DFT results

Compound & System & Functional & Remark & Surface deformation energy [eV] & Molecular deformation energy on adsorption [eV] & E$_{int}$ between the deformed adsorbate and surface [eV] & non-local van der Waals contribution to the adsorption energy [eV] & Change in vibrational zero-point energy (ZPE) due to adsorption [eV] & Highest harmonic wavenumber of the adsorbate [cm-1] \\
\hline
CF$_2$ on amorphous SiO$_2$ bearing 2.1 nm⁻² –OSi(CH3)3 and 2.1 nm⁻² OH & undissociated, 0.69 molecules/nm² & r²SCAN+rVV10 & one small patch, and a learned potential made the glass; the surface is metastable, as it has a lower form; at best metastable, as a reacted form is lower in r2SCAN+rVV10 & 0.08 & 0.00 & -0.41 & -0.18 & 0.04 & 1232 \\